Calculated properties

MnWF5 (Amm2, No. 38)
functional: r2SCAN+U
largest atomic magnetic moment: 4.17 μB
μ0M: 0.00 T
energy advantage of parallel spin alignment over the best alternative arrangement: -42.1 meV per magnetic atom

low-temperature orthorhombic lanthanum cuprate
functional: r2SCAN+rVV10
largest atomic magnetic moment: 0.50 μB
μ0M: 0.00 T
energy advantage of parallel spin alignment over the best alternative arrangement: -98 meV per magnetic atom
measured: ordered moment 0.5 μB (for Cu, neutron diffraction)

Ti2MnFeCo4 (P4/mmm)
functional: r2SCAN
largest atomic magnetic moment: 3.45 μB
μ0M: 1.27 T
absolute value of the spin polarization at EF: 71 %
energy advantage of parallel spin alignment over the best alternative arrangement: 105 meV per magnetic atom

MgFeMo2O8 (C2/c, No. 15)
functional: r2SCAN+U
largest atomic magnetic moment: 3.41 μB
μ0M: 0.00 T
energy advantage of parallel spin alignment over the best alternative arrangement: -4 meV per magnetic atom